- 4H-SiC (P63mc), vanadium (V, which isn't a vacancy) on Si's site, 4H polytype, charge 0, spin 1/2, on the quasi-cubic site of Si, about Cs symmetry, nucleus: Si with 4 C at 1.88 to 1.90 Å, 3.13 Å from the atom with the most spin: PBEsol on HSE06 geometries (remark: a mean over unlike nuclei or directions; not a gapped ground state in this method; the isotropic part lacks core polarization) isotropic ²⁹Si hyperfine coupling a -10.4 MHz, axial ²⁹Si hyperfine coupling b (A∥ = a + 2b) -0.45 MHz